Calculated properties

When a Ga atom (with a share of the trapped electrons; neighbours O at 1.87, 1.88 and 1.92 Å; nearest metal Ga at 2.40 Å; 4.55 Å from the defect) at an O vacancy holding one H (charge -1; as H on metal; the missing O was bonded to 1 In and 2 Ga; nearest metals Ga at 1.6 Å, In at 2.1 Å, Ga at 2.5 Å, Zn at 3.4 Å and In at 3.5 Å) in a-InGaZnO₄ at a low density of 5.53 g/cm³ is calculated with r2SCAN (remark: a learned potential made the glass; metals trap two of the electrons, and in HSE06 such forms are almost never as stable as charge +1; includes a lasting rearrangement of the glass), the excess s-electron population in the atomic sphere over that of the same atom in the absence of the defect is 0.12.